First-principles data

GGA-PBEsol run on antipolar Pbca phase of HfO2 with Y and Nb substituted on 3.12% and 3.12% of the cation sites, respectively, unstressed, disorder represented by a single Hf30YNbO64 quasirandom cell (remark: not checked against measurements) finished: minimum pseudocubic lattice parameter = 4.996 Å, intermediate axis length of the pseudocubic unit cell = 5.051 Å, longest pseudocubic lattice parameter = 5.221 Å
DD-PBE0 on HSE06 geometries run on hexagonal GeO2, Ge vacancy, charge -1, spin 1/2, about C1 symmetry, nucleus: Ge with 4 O at 1.73 to 1.74 Å, 4.42 Å from the atom with the most spin (remark: this charge is never the stable one; the isotropic part lacks core polarization) finished: isotropic ⁷³Ge hyperfine constant = 0.79 MHz, anisotropic ⁷³Ge hyperfine coupling constant b (A∥ = a + 2b) = 0.03 MHz